Compound & Space group & System & Functional & Remark & Result \\
\hline
In$_{8}$TeS$_{2}$Se$_{5}$ & - & two-dimensional crystal & HSE06 hybrid DFT & doubtful & EA 4.07 eV \\
Zn3GeSb4 & I-42m & - & r2SCAN meta-GGA & - & length of lattice vector a 5.953 Å; cell parameter along the c axis 12.61 Å \\
CoPd3 & R-3m & (11-20) surface, 6.7 Å film & DFT (PBEsol) & - & magnetic moment per atom 0.73 Bohr magnetons per atom \\
SnBi$_{4}$S$_{7}$ & P-3m1 & chlorine dopant on a sulfur site (site 2 of 4), site fraction 1/21 & DFT-LDA & doubtful: it includes the strain energy of another functional's geometry & substitution energy -0.39 eV \\
Hf4NbMoC6 & Amm2 & - & r2SCAN meta-GGA & - & formation energy per atom -0.67 eV per atom \\
Ga$_{6}$AlBAs$_{8}$ & Pm & neutral antisite arsenic on the aluminum sublattice, 64-atom cell, μ$_{i}$ = μ$_{i}$(pure element) & r2SCAN+D3(BJ) & doubtful & E$_{form}$ 2.97 eV \\
W$_{4}$S$_{7}$Te & Pm & - & M06-2X & - & calculated max. energy gap near E$_{F}$ 3.223 eV; calculated ε(lowest unoccupied) − ε(highest occupied) 3.223 eV \\
MnS$_{2}$O$_{6}$F$_{2}$ (manganese(II) fluorosulfate) & P-3 & - & r2SCAN meta-GGA & - & largest local magnetic moment (spin contribution) 4.439 μ_B \\
Li$_{2}$SrAg$_{2}$P$_{2}$ & R-3m & - & HSE06 hybrid DFT & - & D(E) averaged from about 0.4 eV below to about 0.4 eV above E$_{F}$ 0.041 states/eV per atom \\
MgSc$_{2}$Pt$_{2}$ & P4/mbm & neutral native platinum interstitial, calculated in a cell of 30 atoms & DFT (PBEsol) & - & D(E) averaged from about 0.4 eV below to about 0.4 eV above E$_{F}$ 0.642 states/eV per atom \\
InAlSb2 & R3m & (11-20) surface, 6.7 Å film & PET-OMat-S+D3(BJ) (machine-learned potential) & - & surface energy γ 0.62 J m⁻² \\
Pd$_{2}$AuCu$_{2}$ & Cmcm & - & SevenNet-0 (machine-learned potential) & - & cell volume per atom 14.6 Å³/atom \\
Ta$_{3}$W & R-3m & - & DFT (PBEsol) & - & cell volume per atom 17.1 Å³/atom \\
(11-20) WC-type hafnium monosulfide surface & - & 10.1 Å slab & DFT-LDA & - & work function Φ 3.93 eV \\
BaSrMg$_{4}$ & F-43m & neutral native strontium interstitial, calculated in a cell of 24 atoms & DFT-LDA & - & D(E) averaged from about 0.4 eV below to about 0.4 eV above E$_{F}$ 0.777 states/eV per atom \\
YAgSSe & R-3m & (0001) surface, 10.9 Å film & r2SCAN+D3(BJ) & - & EA 4.39 eV \\